Simulation summary

PBE+D3(BJ) gives the (010) surface of La2OS2 in Pnma (6.1 Å film) (remark: doubtful: it includes the strain energy of another functional's geometry) a surface energy of 1.18 J/m².
DFT-r2SCAN predicts that the (100) surface of Ga2AlAs3 in Imm2 (8.0 Å film) has a surface energy of 0.76 J/m².
non-SCC DFTB (tight binding) predicts that the (100) surface of SiO2 in P21 (4.4 Å film) has a surface energy of 0.71 J/m². In experiments on SiO2 (amorphous), the mean surface energy is 0.26 J/m² (296 K, total surface energy (enthalpy), heat of solution).
DFT-PBEsol predicts that the (11-20) surface of InAlPAs in R3m (6.1 Å film) has a surface energy of 0.75 J/m².
MACE-MPA-0 (machine-learned potential) predicts that NbTi5(010) surface in Cm (7.1 Å thick film) has a surface energy of 1.87 J/m².
EAM (force field) predicts that hcp aluminum(0001) surface (7.0 Å thick film) has a surface energy of 0.84 J/m². In the lab, Al (Fm-3m) shows a mean surface energy of 1.08 J/m² (at the melting point).
DFT-r2SCAN gives Cu5Ni(100) surface in C2/m (6.1 Å thick film) a surface energy of 1.61 J/m².
DFT-PBEsol gives AsGaInSb(11-20) surface in P3m1 (8.7 Å thick film) (remark: doubtful: it includes the strain energy of another functional's geometry) a surface energy of 0.49 J/m².
DFT-PBE gives BaPtSi3(100) surface in I4mm (6.6 Å thick film) (remark: doubtful: it includes the strain energy of another functional's geometry) a surface energy of 0.78 J/m².
DFT-PBEsol gives AgSe(010) surface in C2/c (6.2 Å thick film) (remark: doubtful) a surface energy of 0.72 J/m².
DFT-PBEsol predicts that rock salt barium oxide(001) surface (14.0 Å thick film) has a surface energy of 0.38 J/m².
DFT-PBEsol predicts that the (100) surface of TiVO4 in Cmmm (9.6 Å film) (remark: doubtful: it includes the strain energy of another functional's geometry) has a surface energy of 0.84 J/m².
DFT-r2SCAN gives ClFLi2(11-20) surface in P3m1 (10.7 Å thick film) a surface energy of -0.01 J/m².
LDA (VWN) predicts that the (110) surface of rock-salt RbH in Fm-3m (6.3 Å film) (remark: doubtful: it includes the strain energy of another functional's geometry) has a surface energy of 0.34 J/m².
SevenNet-0 (machine-learned potential) predicts that the (100) surface of PtNiAl2 in I4/mmm (10.4 Å film) has a surface energy of 1.01 J/m².
DFT-PBE predicts that AlN2W(11-20) surface in P3m1 (9.0 Å thick film) has a surface energy of 1.22 J/m².
revPBE predicts that a (111) slab of manganese (Mn) in Fm-3m (14.2 Å thick film) (remark: doubtful: it includes the strain energy of another functional's geometry) has a surface energy of 2.45 J/m².
PET-MAD-S 1.6 (machine-learned potential) predicts that Ge2MoSi2W(010) surface in Cmmm (8.1 Å thick film) has a surface energy of 1.58 J/m².
PET-OMAD-S (machine-learned potential) gives ordered Sn0.25Si0.75C(11-20) surface in P3m1 (4.8 Å thick film) a surface energy of 2.26 J/m².
DFT-r2SCAN predicts that the (100) surface of Nb2AlN3 in C2/m (14.0 Å film) (remark: doubtful: it includes the strain energy of another functional's geometry) has a surface energy of 2.80 J/m².
DFT-r2SCAN gives the (10-11) surface of ZrCo6Ge6 in P6/mmm (11.5 Å film) (remark: doubtful: it includes the strain energy of another functional's geometry) a surface energy of 1.68 J/m².
DFT-PBEsol predicts that BaCuFTe(100) surface in P4/nmm (8.6 Å thick film) (remark: doubtful: it includes the strain energy of another functional's geometry) has a surface energy of 0.37 J/m².
DFT-PBE predicts that the (100) surface of MgZn2S2Se in I-4m2 (8.0 Å film) has a surface energy of 0.42 J/m².
DFT-PBE predicts that Mg2O4SnZn(110) surface in I4mm (10.9 Å thick film) (remark: doubtful: it includes the strain energy of another functional's geometry) has a surface energy of 0.24 J/m².
DFT (LDA) gives Al2Ga2O8Si(001) surface in C2/m (14.9 Å thick film) (remark: doubtful: it includes the strain energy of another functional's geometry) a surface energy of 2.03 J/m².
PET-MAD-S 1.6 (machine-learned potential) predicts that the (001) surface of alpha-MoSi2 in I4/mmm (7.8 Å film) has a surface energy of 2.08 J/m².
AM05 predicts that the (001) surface of alpha-PbF2 in Pnma (7.8 Å film) has a surface energy of 0.24 J/m².
DFT-PBE predicts that C2SiZr(11-20) surface in R3m (8.2 Å thick film) (remark: doubtful: it includes the strain energy of another functional's geometry) has a surface energy of 1.36 J/m².
SevenNet-l3i5 (machine-learned potential) predicts that CoNi(10-10) surface in R-3m (5.6 Å thick film) has a surface energy of 2.63 J/m².
DFT-PBEsol predicts that ordered SnS0.5Se0.5(100) surface in Pmn2_1 (6.2 Å thick film) has a surface energy of 0.46 J/m².
PET-MAD-S 1.6 (machine-learned potential) predicts that a (11-20) slab of cobalt disilicide (CoSi2) in P-3m1 (4.2 Å thick film) has a surface energy of 1.42 J/m².
CHGNet 0.3.0 (machine-learned potential) predicts that C40 chromium disilicide(0001) surface in P6_222 (8.4 Å thick film) has a surface energy of 0.54 J/m².